DFT results

Compound; Symmetry; System; Method; Remark; Result
CoPtNi2; P4mm; (110) surface, 5.5 Å film; HSEsol; -; "density of states within about 0.2 eV of the Fermi energy 0.318 states/eV per atom; spin polarization near the Fermi level -20.43 %; largest local spin magnetic moment μ_spin 2.396 μB"
ScRh3; Pm-3m; (111) surface, 9.0 Å film; rVV10; -; density of states within about 0.2 eV of the Fermi energy 0.969 states/eV per atom
Y5AuSe4; I4/m; -; DFT-PBEsol; -; "density of states within about 0.2 eV of the Fermi energy 0.348 states/eV per atom; G_VRH 42.66 GPa; Hill-averaged Young's modulus 109.1 GPa; elastic stiffness constant C11 171.4 GPa; elastic stiffness constant C12 49.36 GPa; elastic stiffness constant C13 24.69 GPa"
IrNiSrZn; -; (11-20) slab, about 8 Å thick, with platinum in place of the outermost iridium; vdW-DF2; -; density of states within about 0.2 eV of the Fermi energy 0.675 states/eV per atom
(11-20)-oriented Co4Cu2Ni surface; R3m, rhombohedral; thickness t = 6.1 Å; DFT (r2SCAN); -; "density of states within about 0.2 eV of the Fermi energy 0.672 states/eV per atom; spin polarization near the Fermi level -58.14 %; largest local spin magnetic moment μ_spin 2.119 μB"
(001)-oriented Ge2Rh4Y surface; P4_2/mnm, tetragonal; thickness t = 3.8 Å; HISS; -; density of states within about 0.2 eV of the Fermi energy 0.423 states/eV per atom
Ti2Ta2Zn; Fmmm; (001) surface, 11.0 Å film; DFT-PBEsol; -; density of states within about 0.2 eV of the Fermi energy 1.165 states/eV per atom
Ag7Cu3; Amm2, orthorhombic; -; DFT (r2SCAN); -; density of states within about 0.2 eV of the Fermi energy 0.258 states/eV per atom
Ag2GeSr2; C2/c, monoclinic; -; rev-vdW-DF2; -; density of states within about 0.2 eV of the Fermi energy 0.254 states/eV per atom
(110)-oriented FeIr2Ni8 surface; C2/m, monoclinic; thickness t = 3.4 Å; HISS; -; "density of states within about 0.2 eV of the Fermi energy 0.244 states/eV per atom; spin polarization near the Fermi level 8.89 %; largest local spin magnetic moment μ_spin 3.392 μB"
Cr4V5; I4/mmm, tetragonal; -; DFT (r2SCAN); -; density of states within about 0.2 eV of the Fermi energy 0.966 states/eV per atom
TaPdZn2; P4/mmm; (110) surface, 6.1 Å film; MS-PBEl; doubtful: the k-mesh, or the interpolation on it, may be too coarse; density of states within about 0.2 eV of the Fermi energy 0.760 states/eV per atom
C2Ce; -; (110) slab, about 10 Å thick, with calcium in place of the outermost cerium; vdW-DF2; -; "density of states within about 0.2 eV of the Fermi energy 1.027 states/eV per atom; spin polarization near the Fermi level 49.51 %; largest local spin magnetic moment μ_spin 0.446 μB"
MoReSe4; Pmmn, orthorhombic; two-dimensional crystal, 4L; rVV10; -; density of states within about 0.2 eV of the Fermi energy 0.486 states/eV per atom
Ir3Ni; Pmmm; -; DFT-PBEsol; -; "density of states within about 0.2 eV of the Fermi energy 1.125 states/eV per atom; ⟨v_F⟩ 3.455 10⁵ m/s; G_VRH 186.8 GPa; Hill-averaged Young's modulus 475.6 GPa; ν_H 0.273; longitudinal acoustic velocity (polycrystalline average) 5.478 km/s"
TiCu2Ga; Fm-3m; (110) surface, 8.4 Å film; hybrid DFT (HSE06); -; density of states within about 0.2 eV of the Fermi energy 0.366 states/eV per atom
CuNiSr2; -; (10-10) slab, around 7 Å in thickness, indices relative to the ordered structure's axes; DFT (LDA); doubtful; density of states within about 0.2 eV of the Fermi energy 0.791 states/eV per atom
RuSiY; P4/nmm, tetragonal; -; optB86b-vdW; -; density of states within about 0.2 eV of the Fermi energy 0.653 states/eV per atom
(010)-oriented LaPd2Sn2 surface; C2/m, monoclinic; thickness t = 6.8 Å; DFT (r2SCAN); -; density of states within about 0.2 eV of the Fermi energy 0.643 states/eV per atom
(100)-oriented NiRh surface; I4_1/amd, tetragonal; thickness t = 9.0 Å; HSEsol; doubtful: a missing or small moment may come from starting with too little spin, or none; density of states within about 0.2 eV of the Fermi energy 0.871 states/eV per atom
(10-10)-oriented CuInLa surface; P-62m, hexagonal; thickness t = 12.9 Å; r2SCAN+SOC; -; density of states within about 0.2 eV of the Fermi energy 0.740 states/eV per atom
Al3Cu2Ni2; R3m, rhombohedral; -; AM05; -; density of states within about 0.2 eV of the Fermi energy 0.540 states/eV per atom
(10-10)-oriented AlNi4ZnZr2 surface; P-3m1, trigonal; thickness t = 14.1 Å; hybrid DFT (HSE06); -; density of states within about 0.2 eV of the Fermi energy 0.459 states/eV per atom
Ge2LaPt2Sc; P-3m1, trigonal; -; DFT (r2SCAN); -; density of states within about 0.2 eV of the Fermi energy 0.333 states/eV per atom
B2Ta2W; -; (100) slab, around 12 Å in thickness, indices relative to the ordered structure's axes; DFT-PBEsol; -; density of states within about 0.2 eV of the Fermi energy 0.472 states/eV per atom
NbW4; C2/m; (110) surface, 12.7 Å film; DFT-PBEsol; -; density of states within about 0.2 eV of the Fermi energy 0.648 states/eV per atom
Au2CuGaSc4; R-3m, rhombohedral; -; DFT-PBEsol; -; "density of states within about 0.2 eV of the Fermi energy 0.750 states/eV per atom; G_VRH 40.14 GPa; Hill-averaged Young's modulus 106.8 GPa; elastic stiffness constant C11 169.5 GPa; elastic stiffness constant C12 80.86 GPa; elastic stiffness constant C13 66.30 GPa"
(100)-oriented Ag2LaPd5 surface; I4/mmm, tetragonal; thickness t = 4.2 Å; DFT (r2SCAN); -; density of states within about 0.2 eV of the Fermi energy 0.359 states/eV per atom
Ta4Rh5; I4/mmm; (100) surface, 4.2 Å film; DFT-PBEsol; -; density of states within about 0.2 eV of the Fermi energy 0.960 states/eV per atom
PtSrZn; P6_3/mmc, hexagonal; -; vdW-DF2; -; density of states within about 0.2 eV of the Fermi energy 0.366 states/eV per atom
PtNi2; Cmcm; -; DFT (LDA); -; "density of states within about 0.2 eV of the Fermi energy 1.673 states/eV per atom; spin polarization near the Fermi level -53.95 %; largest local spin magnetic moment μ_spin 0.679 μB"
HfCo6Ga5; Cmmm; (010) surface, 12.2 Å film; DFT (r2SCAN); doubtful; "density of states within about 0.2 eV of the Fermi energy 0.376 states/eV per atom; spin polarization near the Fermi level 5.96 %"